Calculated properties

Within HSE06 with spin–orbit coupling, electrons in MgMoO4 (space group I41/amd) is found to have a thermopower S with 1e+18 carriers/cm³ at 600 K of -675 μV K⁻¹, a thermopower S with 1e+19 carriers/cm³ at 600 K of -478 μV K⁻¹, a thermopower S with 1e+20 carriers/cm³ at 600 K of -287 μV K⁻¹ and a thermopower S with 1e+21 carriers/cm³ at 600 K of -142 μV K⁻¹.